DFT results

gaseous SiClI2 (name: chlorodiiodosilyl radical) was studied in ωB97X-D3(BJ), where its Hirshfeld charge on the Si atom equals 0.19 e, its Hirshfeld charge on the Cl atom equals -0.10 e, its Hirshfeld charge on each I atom equals -0.04 e, its Hirshfeld spin population on the Si atom equals 0.59, its Hirshfeld spin population on the Cl atom equals 0.10 and its Hirshfeld spin population on each I atom equals 0.16.

Within ωB97X-D3(BJ), gaseous Si(OH)(OMe)2⁺ (singlet, cation of: hydroxodimethoxosilicon) is found to have a Hirshfeld charge on the Si atom of 0.86 e, a Hirshfeld charge on the hydroxo ligand of 0.01 e and a Hirshfeld charge on each methoxo ligand of 0.07 e.

gaseous SiF(OEt)⁺ (doublet, cation of: ethoxofluorosilicon) was studied in ωB97X-D3(BJ), where its Hirshfeld charge on the Si atom equals 0.90 e, its Hirshfeld charge on the F atom equals -0.09 e, its Hirshfeld charge on the ethoxo ligand equals 0.19 e, its Hirshfeld spin population on the Si atom equals 0.73, its Hirshfeld spin population on the F atom equals 0.09 and its Hirshfeld spin population on the ethoxo ligand equals 0.17.

gaseous SiMe2I2⁺ (doublet, rearranged, cation of: diiododimethylsilane) was studied in ωB97X-D3(BJ), where its Hirshfeld charge on the Si atom equals 0.38 e, its Hirshfeld charge on each I atom equals 0.26 e, its Hirshfeld spin population on the Si atom equals 0.01 and its Hirshfeld spin population on each I atom equals 0.50.

Within ωB97X-D3(BJ), gaseous SiMe3(NCO)⁻ (doublet, anion of: (isocyanato)trimethylsilane) (remark: the ion is at best metastable) is found to have a Hirshfeld charge on the Si atom of 0.37 e, a Hirshfeld charge on each methyl ligand of -0.17 e, a Hirshfeld charge on the isocyanato ligand of -0.87 e, a Hirshfeld spin population on the Si atom of 0.05, a Hirshfeld spin population on each methyl ligand of 0.01 and a Hirshfeld spin population on the isocyanato ligand of 0.91.

gaseous SiCl3(OPh)⁻ (doublet, anion of: trichloro(phenoxy)silane) was studied in ωB97X-D3(BJ), where its Hirshfeld charge on the Si atom equals 0.23 e, its least positive Hirshfeld charge on one Cl atom equals -0.33 e, its most positive Hirshfeld charge on one Cl atom equals -0.23 e, its Hirshfeld charge on the phenoxo ligand equals -0.36 e, its Hirshfeld spin population on the Si atom equals 0.53 and its lowest Hirshfeld spin population on one Cl atom equals 0.06.

gaseous SiBr2I2⁻ (doublet, anion of: dibromodiiodosilane) was studied in ωB97X-D3(BJ), where its Hirshfeld charge on the Si atom equals 0.09 e, its Hirshfeld charge on each Br atom equals -0.22 e, its Hirshfeld charge on each I atom equals -0.33 e, its Hirshfeld spin population on the Si atom equals 0.34, its Hirshfeld spin population on each Br atom equals 0.05 and its Hirshfeld spin population on each I atom equals 0.28.

gaseous SiH3(OAc)⁻ (doublet, anion of: (acetato)silane) was studied in ωB97X-D3(BJ) (remark: the ion is at best metastable), where its Hirshfeld charge on the Si atom equals 0.21 e, its least positive Hirshfeld charge on one lone H on the central Si equals -0.17 e, its most positive Hirshfeld charge on one lone H on the central Si equals -0.13 e, its Hirshfeld charge on the acetato ligand equals -0.77 e, its Hirshfeld spin population on the Si atom equals 0.04 and its Hirshfeld spin population on each lone H on the central Si equals 0.

gaseous SiF3(dmae)⁺ (doublet, rearranged, cation of: (2-dimethylaminoethoxy)trifluorosilane) was studied in ωB97X-D3(BJ), where its Hirshfeld charge on the Si atom equals 0.66 e, its least positive Hirshfeld charge on one F atom equals -0.18 e, its most positive Hirshfeld charge on one F atom equals -0.16 e, its Hirshfeld spin population on the Si atom equals 0.00 and its Hirshfeld spin population on each F atom equals 0.00.

Within ωB97X-D3(BJ), gaseous SiH3(dmae) (name: (2-dimethylaminoethoxy)silane) is found to have a Hirshfeld charge on the Si atom of 0.33 e, a Hirshfeld charge on each lone H on the central Si of -0.09 e and a Hirshfeld charge on the 2-dimethylaminoethoxo ligand of -0.04 e.

gaseous SiF3(NEtMe)⁺ (doublet, cation of: (ethylmethylamino)trifluorosilane) was studied in ωB97X-D3(BJ), where its Hirshfeld charge on the Si atom equals 0.72 e, its Hirshfeld charge on each F atom equals -0.14 e, its Hirshfeld charge on the ethylmethylamido ligand equals 0.69 e, its Hirshfeld spin population on the Si atom equals 0.04, its Hirshfeld spin population on each F atom equals 0.01 and its Hirshfeld spin population on the ethylmethylamido ligand equals 0.94.

Within ωB97X-D3(BJ), gaseous SiH2(SH)⁺ (singlet, cation of: dihydrido(sulfanyl)silicon) is found to have a Hirshfeld charge on the Si atom of 0.68 e, a Hirshfeld charge on each lone H on the central Si of 0.02 e and a Hirshfeld charge on the sulfanyl ligand of 0.27 e.

gaseous SiCl2BrI (name: bromodichloroiodosilane) was studied in ωB97X-D3(BJ), where its Hirshfeld charge on the Si atom equals 0.27 e, its Hirshfeld charge on each Cl atom equals -0.09 e, its Hirshfeld charge on the Br atom equals -0.07 e and its Hirshfeld charge on the I atom equals -0.03 e.

Within ωB97X-D3(BJ), gaseous SiCl3Br⁻ (doublet, anion of: bromotrichlorosilane) is found to have a Hirshfeld charge on the Si atom of 0.14 e, a least positive Hirshfeld charge on one Cl atom of -0.31 e, a most positive Hirshfeld charge on one Cl atom of -0.23 e, a Hirshfeld charge on the Br atom of -0.38 e, a Hirshfeld spin population on the Si atom of 0.48 and a lowest Hirshfeld spin population on one Cl atom of 0.04.

Within ωB97X-D3(BJ), gaseous Si(nBu)F3⁺ (doublet, cation of: butyltrifluorosilane) is found to have a Hirshfeld charge on the Si atom of 0.69 e, a Hirshfeld charge on the butyl ligand of 0.75 e, a Hirshfeld charge on each F atom of -0.15 e, a Hirshfeld spin population on the Si atom of 0.10, a Hirshfeld spin population on the butyl ligand of 0.86 and a Hirshfeld spin population on each F atom of 0.01.

gaseous SiMe3(OAc)⁺ (doublet, cation of: (acetato)trimethylsilane) was studied in ωB97X-D3(BJ), where its Hirshfeld charge on the Si atom equals 0.53 e, its least positive Hirshfeld charge on one methyl ligand equals 0.04 e, its most positive Hirshfeld charge on one methyl ligand equals 0.22 e, its Hirshfeld charge on the acetato ligand equals 0.17 e, its Hirshfeld spin population on the Si atom equals 0.12 and its lowest Hirshfeld spin population on one methyl ligand equals 0.04.

gaseous SiMe⁺ (singlet, cation of: methylsilicon) was studied in ωB97X-D3(BJ), where its Hirshfeld charge on the Si atom equals 0.86 e and its Hirshfeld charge on the methyl ligand equals 0.14 e.

Within ωB97X-D3(BJ), gaseous SiHCl2I⁻ (doublet, anion of: dichloroiodosilane) is found to have a Hirshfeld charge on the Si atom of 0.10 e, a Hirshfeld charge on the H atom of -0.10 e, a least positive Hirshfeld charge on one Cl atom of -0.32 e, a most positive Hirshfeld charge on one Cl atom of -0.24 e, a Hirshfeld charge on the I atom of -0.43 e and a Hirshfeld spin population on the Si atom of 0.50.

gaseous SiMe2(OH)2 (name: dihydroxydimethylsilane) was studied in ωB97X-D3(BJ), where its Hirshfeld charge on the Si atom equals 0.48 e, its Hirshfeld charge on each methyl ligand equals -0.08 e and its Hirshfeld charge on each hydroxo ligand equals -0.16 e.

gaseous SiMe2(OEt)⁺ (singlet, cation of: ethoxodimethylsilicon) was studied in ωB97X-D3(BJ), where its Hirshfeld charge on the Si atom equals 0.73 e, its Hirshfeld charge on each methyl ligand equals 0.11 e and its Hirshfeld charge on the ethoxo ligand equals 0.07 e.

gaseous SiF2(NH3)⁻ (doublet, in loosely held pieces, anion of: amminedifluorosilicon) was studied in ωB97X-D3(BJ) (remark: the ion is at best metastable), where its Hirshfeld charge on the Si atom equals -0.33 e, its Hirshfeld charge on each F atom equals -0.30 e, its Hirshfeld spin population on the Si atom equals 0.87 and its Hirshfeld spin population on each F atom equals 0.06.

Within ωB97X-D3(BJ), gaseous SiFI3 (name: fluorotriiodosilane) is found to have a Hirshfeld charge on the Si atom of 0.27 e, a Hirshfeld charge on the F atom of -0.18 e and a Hirshfeld charge on each I atom of -0.03 e.

Within ωB97X-D3(BJ), gaseous SiMe2Ph⁻ (singlet, anion of: dimethyl(phenyl)silicon) is found to have a Hirshfeld charge on the Si atom of -0.12 e, a Hirshfeld charge on each methyl ligand of -0.24 e and a Hirshfeld charge on the phenyl ligand of -0.40 e.

gaseous SiMeI2⁺ (singlet, cation of: diiodo(methyl)silicon) was studied in ωB97X-D3(BJ), where its Hirshfeld charge on the Si atom equals 0.45 e, its Hirshfeld charge on the methyl ligand equals 0.11 e and its Hirshfeld charge on each I atom equals 0.22 e.